Within DFT-r2SCAN, Y2MgHfN (P4/mmm, tetragonal) is found to have a main component Vzz of the EFG tensor at Y of -9.63 ×10²¹ V/m², an Y quadrupolar asymmetry parameter ηQ of 0.34, a main component Vzz of the EFG tensor at Mg of 0.12 ×10²¹ V/m², a Mg quadrupolar asymmetry parameter ηQ of 0.00, a magnitude of e²qQ/h at the Mg site of 0.598 MHz and a Mg NQR frequency ν_NQR (highest line) of 0.179 MHz.
K3AgMgCl6 (R-3m, rhombohedral) was studied in DFT-HSE06, where its calculated energy band gap equals 4.9 eV.
Within DFT-r2SCAN, EuPd2P2 (I4/mmm) is found to have an interband ε2 at 3 eV of 8.1 and an interband ε2 at 5 eV of 7.4.
Within DFT-HSE06, Tb2Cu(SO4)2(OH)4 (P2_1/c, monoclinic) (remark: 4f levels left out) is found to have a calculated lowest direct bandgap of 4.54 eV.
Sc3ZrAl2 (P4/mmm, tetragonal) was studied in DFT-r2SCAN, where its average volume per atom equals 21 A^3/atom.
Within DFT-r2SCAN, ordered PtSb0.5As0.5 (P3m1, trigonal) is found to have a shear modulus of 24.6 GPa, a tensile modulus of 68.9 GPa, a Poisson's ratio of 0.40, a ρ of 11.4 g/cc, a bulk modulus −V(∂P/∂V) of 113 GPa and a universal anisotropy of 1.6.
Within DFT-r2SCAN, V3Cr2Pd (P4/mmm) is found to have an unscreened Drude plasma energy of 3.39 eV, a minimum Drude plasma frequency over polarization directions of 2.72 eV, an energy of the lowest plasmon mode of 10.42 eV, a solar absorptance αs (opaque) of 40 %, a visible light transmittance of a 10 nm film of 16 % and a width of the hyperbolic region of 0.00 eV.
Within DFT-r2SCAN, BaGa2Al2 (I4/mmm, tetragonal) is found to have a magnitude of e²qQ/h at the Ga site of 28.6 MHz, a Ga NQR frequency ν_NQR (highest line) of 14.3 MHz, a main component Vzz of the EFG tensor at Al of -0.64 ×10²¹ V/m², an Al quadrupolar asymmetry parameter ηQ of 0.00, a magnitude of e²qQ/h at the Al site of 2.27 MHz and an Al NQR frequency ν_NQR (highest line) of 0.682 MHz.